DFT results

With LDA, we obtain for rhombohedral Cd2PI (space group R3m) (+1% uniaxial strain along [1-100]) an E_strained − E_unstrained of 0.515 meV/atom and a uniaxial stress (+ tensile, − compressive) of 0.555 GPa. With PBEsol, we obtain for monoclinic HfPtSe2Te2 (space group P2/m) (at 3 GPa) a theoretical energy band gap of 0.0 eV.